Calculated properties

BeZnSn2As4 (space group I-4) by HSE06 -> volume 24 Å³ per atom
ordered PbS0.5Se0.25Te0.25 (space group Pm, No. 6), neutral S-on-Se antisite, 32-atom cell by HSE06 -> theoretical widest gap near the Fermi level 0.681 eV, theoretical gap between filled and empty levels 0.681 eV
Sr3Au2Al7 (space group R-3m) by r2SCAN (remark: doubtful: it includes the strain energy of another functional's geometry) -> formation energy -0.4 eV per atom
ZnSnO2 (space group P-1, No. 2), neutral Sn vacancy (4-fold site), 32-atom cell by HSE06 -> mean outward shift of the defect site's first shell of neighbours 0.260 Å, largest shift of a host atom 0.755 Å